formula & symmetry & method & result \\
\hline
MnIrGe & Pnma, no. 62 & r2SCAN & distance between the nearest iridium and germanium atoms 2.42 Å; distance between the nearest manganese and germanium atoms 2.73 Å \\
Zn(H2PO4)2·2H2O & P21/c & r2SCAN+rVV10 & distance between the nearest hydrogen and oxygen atoms 0.99 Å; distance between the nearest phosphorus and oxygen atoms 1.51 Å; distance between the nearest zinc and oxygen atoms 2.09 Å \\
HfCo$_{2}$Ga$_{5}$ & I4/mmm, no. 139 & r2SCAN & distance between the nearest cobalt and gallium atoms 2.37 Å; distance between the nearest hafnium and gallium atoms 2.78 Å \\
Y$_{2}$MnScS$_{6}$ & P2$_{1}$/c, no. 14 & r2SCAN & distance between the nearest manganese and sulfur atoms 2.37 Å; distance between the nearest scandium and sulfur atoms 2.49 Å; distance between the nearest yttrium and sulfur atoms 2.73 Å \\
Y$_{3}$ZrZn$_{2}$ & P4/mmm, no. 123 & r2SCAN & distance between the nearest yttrium and zinc atoms 3.08 Å; distance between the nearest yttrium and zirconium atoms 3.38 Å \\
Sr$_{6}$Zn$_{2}$Al & Immm, no. 71 & r2SCAN & smallest zinc–zinc separation d$_{min}$ 2.54 Å; distance between the nearest strontium and zinc atoms 3.28 Å; distance between the nearest strontium and aluminum atoms 3.53 Å \\
Hf$_{4}$InGaP$_{2}$ & P$\bar{6}$m2, no. 187 & r2SCAN & distance between the nearest hafnium and phosphorus atoms 2.52 Å; distance between the nearest hafnium and gallium atoms 2.86 Å; distance between the nearest hafnium and indium atoms 3.08 Å \\
Ba$_{2}$LaNbO$_{6}$ & Fm$\bar{3}$m, no. 225 & r2SCAN & distance between the nearest niobium and oxygen atoms 1.99 Å; distance between the nearest lanthanum and oxygen atoms 2.36 Å; distance between the nearest barium and oxygen atoms 3.08 Å \\
C10H10N4 & P21212 & r2SCAN+rVV10 & distance between the nearest carbon and hydrogen atoms 1.09 Å; distance between the nearest carbon and nitrogen atoms 1.33 Å; smallest carbon–carbon separation d$_{min}$ 1.39 Å \\
Y$_{4}$Rh$_{3}$Zn & P4/mmm, no. 123 & r2SCAN & distance between the nearest yttrium and rhodium atoms 2.96 Å; distance between the nearest yttrium and zinc atoms 3.02 Å \\
Rb$_{2}$TeS$_{2}$ & Cmc2$_{1}$, no. 36 & r2SCAN+rVV10 & distance between the nearest tellurium and sulfur atoms 2.43 Å; distance between the nearest rubidium and sulfur atoms 3.37 Å \\
Hg3VO2F6 & C2/m & r2SCAN+U+rVV10 & distance between the nearest vanadium and fluorine atoms 1.85 Å; distance between the nearest mercury and oxygen atoms 2.01 Å \\